Relaxed structures from a DFT study of interstitial Cu at the Ga core of the perfect 60° dislocation in GaAs (F-43m)

They can include metastable forms and reference structures, such as a clean host or a free molecule. Learned potentials proposed many of the starting structures, and made any amorphous part.

The defect in the dipole's cell (As288CuGa288, charge +1), relaxed in r2SCAN:
577
Lattice="18.9511 -19.7375 -0.8986 22.6495 19.7375 0.508 0 0 16.0337" pbc="T T T"
Cu 28.317 -4.609 -0.41
As 24.81 -0.422 -0.227
As 22.991 -3.709 0.017
Ga 18.329 -2.879 0
Ga 25.281 -2.855 0.02
As 16.097 -3.755 0.087
As 20.65 -16.86 0.212
Ga 23.029 -16.031 0.209
As 23.188 -13.562 0.238
As 25.593 -10.284 0.233
Ga 20.925 -9.455 0.225
As 20.863 -6.994 0.167
As 27.931 -6.962 0.233
Ga 16.265 -6.195 0.225
Ga 23.162 -6.17 0.155
As 30.366 -3.376 0.193
Ga 16.135 -16.029 0.27
As 16.279 -13.577 0.329
Ga 25.551 -12.782 0.254
Ga 18.583 -12.74 0.268
As 18.622 -10.285 0.269
Ga 27.957 -9.545 0.257
Ga 30.366 -6.023 0.291
Ga 14.069 -9.479 0.388
As 14.01 -7.058 0.392
Ga 11.644 -3.019 0.419
As 11.137 -0.644 0.387
As 11.785 -10.287 0.513
Ga 33.067 -2.702 0.504
Ga 9.474 -6.37 0.623
As 7.162 -7.05 0.727
As 9.47 -3.988 0.747
As 40.435 -0.435 0.666
As 33.531 -0.28 0.74
Ga 35.949 0.465 0.695
As 36.471 2.883 0.84
Ga 5.172 -2.859 0.878
Ga 1.207 0.442 1.05
Ga 32.139 3.975 1.01
Ga 34.446 7.046 0.963
As 5.711 -0.442 1.076
Ga 8.135 0.325 1.069
As 8.823 2.739 1.14
As 29.902 3.114 1.145
As 32.132 6.361 1.062
Ga 27.561 7.078 1.243
Ga 29.814 10.282 1.166
Ga 11.355 3.44 1.266
As 11.316 5.995 1.251
Ga 13.651 6.915 1.327
As 13.661 9.442 1.276
As 27.522 9.496 1.259
Ga 25.333 13.588 1.342
Ga 25.44 3.749 1.416
As 18.403 6.153 1.408
As 25.312 6.192 1.355
Ga 20.709 6.984 1.404
As 20.669 9.444 1.378
Ga 16.007 10.267 1.351
Ga 22.974 10.282 1.353
As 23.029 12.738 1.382
As 16.071 12.757 1.357
Ga 18.434 13.558 1.4
As 25.506 16.04 1.422
As 14.443 -0.546 1.544
As 16.249 2.834 1.462
As 23.206 2.866 1.505
Ga 18.55 3.687 1.492
As 18.634 16.022 1.462
Ga 21.01 16.866 1.468
Ga 16.67 0.386 1.668
Ga 23.606 0.43 1.737
As 21.355 -0.437 1.752
As 28.268 -0.344 1.781
As 19.509 -3.717 2.028
Ga 21.778 -2.876 1.993
As 26.601 -3.658 2.054
Ga 14.93 -2.93 2.073
Ga 28.95 -2.745 2.134
Ga 30.272 0.909 2.064
Ga 19.544 -16.022 2.225
Ga 22.04 -12.738 2.244
As 22.09 -10.271 2.231
Ga 24.417 -9.459 2.235
As 17.416 -7.015 2.23
As 24.37 -6.981 2.171
Ga 19.69 -6.171 2.164
Ga 26.689 -6.146 2.218
As 17.207 -16.879 2.262
As 19.711 -13.564 2.265
Ga 15.183 -12.727 2.348
As 29.122 -10.326 2.305
Ga 17.482 -9.46 2.279
As 31.483 -6.888 2.337
As 15.199 -10.294 2.377
Ga 12.869 -6.265 2.414
As 12.748 -3.852 2.402
Ga 10.64 -9.52 2.541
Ga 33.87 -6.128 2.458
As 34.05 -3.644 2.54
As 10.613 -7.123 2.6
Ga 36.488 -2.856 2.581
As 36.984 -0.425 2.692
Ga 39.368 0.426 2.681
Ga 6.074 -6.208 2.756
Ga 8.461 -3.097 2.793
Ga 32.573 0.738 2.795
As 6.159 -3.777 2.857
Ga 35.467 3.794 2.866
As 35.541 6.215 2.946
As 2.275 -0.416 3.049
As 33.174 3.092 2.983
As 9.049 -0.73 3.096
Ga 4.653 0.433 3.078
As 5.208 2.861 3.109
Ga 7.654 3.612 3.139
Ga 30.997 7.119 3.09
As 30.965 9.518 3.148
Ga 28.76 3.908 3.168
As 7.759 6.106 3.165
As 28.718 6.314 3.228
Ga 10.139 6.873 3.237
As 12.666 2.702 3.308
As 24.112 9.458 3.35
Ga 12.493 10.309 3.259
Ga 26.394 10.307 3.28
As 26.426 12.741 3.33
Ga 13.144 0.23 3.426
As 26.595 2.921 3.425
Ga 14.984 3.634 3.423
As 14.877 6.121 3.356
As 21.88 6.163 3.414
Ga 17.205 6.965 3.399
Ga 24.159 7.01 3.363
As 17.181 9.443 3.364
Ga 19.51 10.264 3.382
As 19.575 12.729 3.401
Ga 21.905 13.565 3.397
Ga 24.439 16.889 3.442
As 19.761 2.861 3.521
Ga 22.033 3.708 3.494
As 22.103 16.022 3.463
As 17.893 -0.445 3.721
Ga 20.15 0.415 3.714
Ga 27.036 0.509 3.733
As 24.819 -0.428 3.779
As 23.008 -3.708 4.021
Ga 18.328 -2.878 4.01
Ga 25.308 -2.861 4.029
As 16.095 -3.755 4.096
As 20.65 -16.86 4.221
Ga 23.03 -16.028 4.218
As 23.19 -13.56 4.247
As 25.604 -10.279 4.244
Ga 20.925 -9.454 4.234
As 20.866 -6.993 4.176
As 27.956 -6.922 4.227
Ga 16.264 -6.195 4.234
Ga 23.167 -6.171 4.16
As 30.338 -3.428 4.201
Ga 16.13 -16.032 4.279
As 16.278 -13.579 4.337
Ga 25.553 -12.773 4.263
Ga 18.582 -12.741 4.277
As 18.623 -10.286 4.277
Ga 27.946 -9.444 4.286
Ga 30.291 -5.981 4.298
Ga 14.069 -9.479 4.397
As 14.01 -7.058 4.401
Ga 11.644 -3.019 4.427
As 11.137 -0.644 4.395
As 11.785 -10.287 4.522
Ga 32.882 -2.723 4.515
Ga 9.474 -6.37 4.631
As 7.162 -7.05 4.736
As 40.435 -0.435 4.676
Ga 35.925 0.453 4.706
As 9.471 -3.988 4.755
As 33.508 -0.309 4.751
As 36.466 2.873 4.849
Ga 5.172 -2.859 4.887
Ga 32.139 3.975 5.019
Ga 34.446 7.046 4.972
As 5.711 -0.442 5.084
Ga 8.135 0.326 5.078
Ga 1.207 0.442 5.059
As 8.824 2.74 5.149
As 32.132 6.362 5.07
As 29.904 3.112 5.153
Ga 29.815 10.282 5.174
Ga 11.355 3.442 5.274
As 11.316 5.997 5.262
Ga 13.65 6.919 5.336
Ga 27.562 7.078 5.25
As 13.658 9.444 5.287
As 27.523 9.496 5.268
Ga 25.441 3.75 5.423
As 18.403 6.154 5.417
As 25.312 6.192 5.363
Ga 20.708 6.985 5.412
As 20.669 9.445 5.387
Ga 16.004 10.269 5.36
Ga 22.974 10.282 5.362
As 23.029 12.738 5.392
As 16.068 12.758 5.37
Ga 18.431 13.557 5.409
Ga 25.333 13.588 5.351
As 25.506 16.039 5.431
As 16.249 2.835 5.471
As 23.207 2.864 5.512
Ga 18.549 3.688 5.5
As 18.637 16.02 5.478
Ga 21.011 16.866 5.48
As 14.443 -0.545 5.552
Ga 16.669 0.387 5.676
Ga 23.611 0.427 5.739
As 21.358 -0.438 5.758
As 28.273 -0.35 5.784
As 19.514 -3.716 6.034
Ga 21.786 -2.877 5.995
As 26.603 -3.655 6.066
Ga 14.929 -2.93 6.082
Ga 28.945 -2.76 6.13
Ga 30.27 0.91 6.081
Ga 19.542 -16.022 6.233
As 22.091 -10.27 6.239
Ga 24.419 -9.455 6.237
As 17.417 -7.014 6.238
As 24.384 -6.978 6.174
Ga 19.692 -6.171 6.171
Ga 26.707 -6.136 6.202
As 17.205 -16.881 6.27
As 19.711 -13.564 6.273
Ga 22.04 -12.736 6.252
As 29.118 -10.321 6.302
Ga 17.483 -9.46 6.287
As 31.475 -6.884 6.322
Ga 15.183 -12.727 6.356
As 15.199 -10.294 6.385
Ga 12.869 -6.265 6.423
As 12.748 -3.852 6.411
Ga 10.64 -9.52 6.549
Ga 33.855 -6.119 6.466
As 34.019 -3.634 6.517
As 10.613 -7.123 6.608
Ga 36.46 -2.857 6.581
As 36.976 -0.428 6.698
Ga 39.361 0.424 6.688
Ga 6.075 -6.208 6.764
Ga 8.462 -3.097 6.802
Ga 32.573 0.737 6.799
As 6.16 -3.778 6.865
Ga 35.466 3.793 6.873
As 33.174 3.091 6.991
As 35.541 6.214 6.954
As 9.049 -0.73 7.104
As 2.276 -0.416 7.057
Ga 4.654 0.434 7.087
As 5.208 2.862 7.118
Ga 7.655 3.616 7.148
Ga 30.997 7.119 7.098
Ga 28.761 3.909 7.174
As 7.76 6.109 7.172
As 28.718 6.314 7.237
Ga 10.138 6.884 7.243
As 30.965 9.519 7.156
As 12.666 2.703 7.317
Ga 12.485 10.319 7.269
Ga 26.394 10.306 7.288
As 26.426 12.741 7.338
Ga 13.144 0.231 7.434
As 26.596 2.92 7.431
Ga 14.984 3.635 7.432
As 14.877 6.123 7.364
As 21.881 6.163 7.421
Ga 17.204 6.966 7.407
Ga 24.159 7.01 7.371
As 17.179 9.444 7.373
As 24.113 9.458 7.358
Ga 19.509 10.264 7.391
As 19.573 12.729 7.411
Ga 21.904 13.565 7.406
As 19.761 2.861 7.528
Ga 22.033 3.709 7.498
As 22.105 16.022 7.473
Ga 24.44 16.889 7.451
As 17.894 -0.445 7.728
Ga 20.15 0.415 7.719
Ga 27.037 0.507 7.73
As 24.819 -0.427 7.785
As 23.009 -3.708 8.028
Ga 18.33 -2.878 8.014
Ga 25.309 -2.862 8.016
As 16.097 -3.755 8.104
As 20.65 -16.86 8.229
Ga 23.029 -16.028 8.225
As 25.606 -10.277 8.249
Ga 20.925 -9.454 8.241
As 20.87 -6.993 8.182
As 27.957 -6.921 8.224
Ga 16.264 -6.195 8.242
Ga 23.172 -6.171 8.159
As 30.34 -3.43 8.199
Ga 16.129 -16.033 8.287
As 16.278 -13.58 8.346
As 23.191 -13.56 8.254
Ga 25.553 -12.77 8.27
Ga 18.582 -12.741 8.284
As 18.623 -10.285 8.285
Ga 27.95 -9.443 8.286
Ga 30.296 -5.986 8.292
Ga 14.069 -9.479 8.405
As 14.01 -7.058 8.409
Ga 11.644 -3.019 8.436
As 11.137 -0.644 8.404
As 11.785 -10.287 8.53
Ga 32.884 -2.73 8.512
Ga 9.474 -6.37 8.64
As 7.162 -7.05 8.744
As 40.433 -0.435 8.682
Ga 35.921 0.451 8.712
As 9.471 -3.988 8.764
As 33.508 -0.312 8.756
Ga 5.174 -2.858 8.895
As 36.465 2.872 8.857
Ga 32.14 3.976 9.026
Ga 34.446 7.046 8.979
As 5.712 -0.442 9.092
Ga 8.136 0.327 9.086
Ga 1.205 0.442 9.066
As 32.132 6.362 9.079
As 8.824 2.741 9.157
As 29.903 3.114 9.161
Ga 29.815 10.282 9.183
Ga 11.355 3.445 9.282
As 11.315 5.999 9.267
Ga 13.649 6.922 9.344
Ga 27.562 7.078 9.258
As 13.656 9.447 9.293
As 27.523 9.496 9.276
Ga 25.442 3.75 9.428
As 18.403 6.153 9.424
As 25.313 6.192 9.371
Ga 20.709 6.984 9.421
As 20.669 9.444 9.394
Ga 16.001 10.272 9.367
Ga 22.974 10.282 9.37
As 23.029 12.737 9.399
As 16.063 12.762 9.374
Ga 18.426 13.559 9.416
Ga 25.334 13.588 9.359
As 25.508 16.039 9.439
As 16.249 2.835 9.478
As 23.206 2.869 9.518
Ga 18.55 3.688 9.507
As 18.626 16.022 9.477
Ga 21.003 16.866 9.485
As 14.444 -0.546 9.56
Ga 16.67 0.386 9.684
Ga 23.606 0.433 9.737
As 21.356 -0.437 9.765
As 28.274 -0.349 9.786
As 19.512 -3.717 10.041
Ga 21.782 -2.876 9.996
As 26.611 -3.66 10.057
Ga 14.93 -2.93 10.09
Ga 28.951 -2.755 10.122
Ga 30.272 0.911 10.086
Ga 19.542 -16.022 10.241
As 22.091 -10.27 10.247
Ga 24.419 -9.457 10.24
As 17.417 -7.014 10.246
As 24.383 -6.979 10.178
Ga 19.692 -6.172 10.176
Ga 26.707 -6.142 10.197
As 17.205 -16.881 10.277
As 19.711 -13.564 10.281
Ga 22.04 -12.737 10.259
As 29.119 -10.321 10.307
Ga 17.482 -9.46 10.294
As 31.473 -6.882 10.328
Ga 15.183 -12.727 10.364
As 15.199 -10.294 10.394
Ga 12.869 -6.264 10.431
As 12.748 -3.852 10.419
Ga 33.855 -6.119 10.473
As 34.021 -3.634 10.521
Ga 10.64 -9.52 10.557
As 10.613 -7.122 10.617
Ga 36.462 -2.857 10.587
As 36.978 -0.429 10.703
Ga 39.363 0.424 10.695
Ga 6.075 -6.208 10.773
Ga 8.462 -3.097 10.81
Ga 32.575 0.738 10.802
As 6.16 -3.778 10.874
Ga 35.466 3.794 10.88
As 33.174 3.091 10.999
As 35.541 6.214 10.962
As 9.049 -0.73 11.113
As 2.276 -0.416 11.064
Ga 4.653 0.434 11.094
As 5.208 2.862 11.125
Ga 30.997 7.119 11.106
Ga 7.655 3.615 11.155
Ga 28.761 3.909 11.182
As 7.76 6.109 11.179
As 28.719 6.314 11.246
Ga 10.138 6.883 11.249
As 30.965 9.519 11.165
As 12.666 2.702 11.323
Ga 12.486 10.319 11.276
Ga 26.394 10.306 11.297
As 26.426 12.741 11.347
Ga 13.144 0.23 11.442
As 26.596 2.923 11.44
Ga 14.984 3.634 11.439
As 14.877 6.122 11.37
As 21.881 6.163 11.43
Ga 17.205 6.966 11.415
Ga 24.159 7.009 11.379
As 17.18 9.444 11.378
As 24.113 9.457 11.366
Ga 19.51 10.264 11.398
As 19.574 12.729 11.415
Ga 21.904 13.565 11.413
As 19.761 2.86 11.537
Ga 22.033 3.708 11.508
As 22.104 16.022 11.477
Ga 24.439 16.889 11.457
As 17.893 -0.445 11.736
Ga 20.149 0.415 11.727
Ga 27.035 0.51 11.726
As 24.813 -0.413 11.79
As 22.997 -3.712 12.038
Ga 18.329 -2.878 12.023
Ga 25.279 -2.847 11.953
As 16.096 -3.755 12.112
As 20.65 -16.86 12.236
Ga 23.03 -16.029 12.233
Ga 20.924 -9.456 12.248
As 20.866 -6.994 12.189
As 27.957 -6.925 12.226
Ga 16.265 -6.195 12.25
Ga 23.168 -6.176 12.16
As 30.347 -3.425 12.193
Ga 16.13 -16.032 12.295
As 23.19 -13.561 12.262
Ga 25.553 -12.774 12.277
Ga 18.582 -12.741 12.292
As 18.622 -10.286 12.294
As 25.604 -10.279 12.255
Ga 27.946 -9.45 12.286
Ga 30.297 -5.984 12.299
As 16.278 -13.579 12.354
Ga 14.069 -9.479 12.413
As 14.01 -7.058 12.418
Ga 11.644 -3.019 12.444
As 11.138 -0.644 12.412
As 11.785 -10.287 12.539
Ga 32.892 -2.718 12.512
Ga 9.474 -6.37 12.648
As 40.436 -0.435 12.689
Ga 35.93 0.453 12.718
As 7.162 -7.05 12.753
As 9.471 -3.988 12.772
As 33.514 -0.307 12.761
Ga 5.172 -2.858 12.903
As 36.466 2.874 12.864
Ga 32.14 3.975 13.035
Ga 34.446 7.046 12.988
As 5.711 -0.442 13.1
Ga 8.135 0.326 13.094
Ga 1.207 0.442 13.074
As 32.132 6.362 13.087
As 8.824 2.74 13.164
As 29.902 3.115 13.171
Ga 29.814 10.281 13.191
Ga 11.356 3.44 13.289
As 11.317 5.994 13.271
Ga 27.562 7.077 13.267
As 13.66 9.443 13.297
As 27.522 9.496 13.285
Ga 25.441 3.748 13.439
As 18.403 6.153 13.433
As 25.313 6.191 13.38
Ga 13.651 6.918 13.351
Ga 20.709 6.984 13.429
As 20.669 9.445 13.402
Ga 16.006 10.269 13.373
Ga 22.974 10.282 13.378
As 23.029 12.738 13.407
As 16.069 12.758 13.377
Ga 18.432 13.557 13.423
Ga 25.333 13.588 13.367
As 25.506 16.039 13.447
As 16.249 2.835 13.487
As 23.206 2.866 13.529
Ga 18.55 3.687 13.516
As 18.636 16.021 13.479
Ga 21.01 16.866 13.491
As 14.444 -0.546 13.569
Ga 16.67 0.386 13.693
As 21.354 -0.437 13.775
As 28.259 -0.323 13.805
Ga 23.605 0.429 13.757
As 19.511 -3.717 14.05
Ga 21.78 -2.874 14.014
As 26.556 -3.656 14.079
Ga 14.93 -2.93 14.098
Ga 28.966 -2.691 14.085
Ga 30.276 0.915 14.099
Ga 19.544 -16.023 14.249
Ga 24.414 -9.468 14.246
As 24.352 -6.989 14.193
Ga 19.692 -6.171 14.186
Ga 26.665 -6.179 14.175
As 17.207 -16.88 14.286
As 19.71 -13.565 14.289
Ga 22.039 -12.74 14.267
As 22.087 -10.274 14.256
As 29.132 -10.333 14.297
Ga 17.483 -9.46 14.303
As 17.417 -7.014 14.254
As 31.487 -6.891 14.324
Ga 15.184 -12.727 14.372
As 15.199 -10.294 14.402
Ga 12.869 -6.265 14.44
As 12.748 -3.852 14.428
Ga 33.87 -6.131 14.481
As 34.046 -3.644 14.506
Ga 10.64 -9.52 14.566
As 10.613 -7.123 14.625
Ga 36.487 -2.856 14.591
As 36.985 -0.426 14.711
Ga 39.369 0.425 14.703
Ga 6.074 -6.208 14.781
Ga 8.461 -3.097 14.818
Ga 32.582 0.736 14.804
As 6.159 -3.777 14.882
Ga 35.467 3.795 14.888
As 33.174 3.091 15.008
As 35.541 6.215 14.97
As 9.049 -0.73 15.121
As 2.275 -0.416 15.073
Ga 4.653 0.433 15.103
As 5.208 2.861 15.134
Ga 30.997 7.119 15.115
Ga 7.654 3.612 15.164
Ga 28.76 3.909 15.193
As 7.76 6.107 15.187
As 30.965 9.518 15.173
As 12.666 2.701 15.332
As 28.718 6.314 15.254
Ga 10.141 6.868 15.256
Ga 12.499 10.309 15.283
Ga 26.394 10.307 15.305
Ga 14.985 3.633 15.448
As 14.878 6.121 15.379
As 21.881 6.162 15.438
Ga 17.205 6.965 15.424
Ga 24.159 7.01 15.388
As 17.181 9.443 15.387
As 24.112 9.457 15.375
Ga 19.51 10.263 15.407
As 19.575 12.729 15.425
As 26.426 12.741 15.355
Ga 21.905 13.565 15.421
Ga 13.144 0.23 15.451
As 19.761 2.86 15.546
As 26.594 2.921 15.451
Ga 22.033 3.708 15.518
As 22.103 16.022 15.487
Ga 24.439 16.889 15.467
As 17.893 -0.446 15.745
Ga 20.149 0.415 15.739
Ga 27.027 0.51 15.767
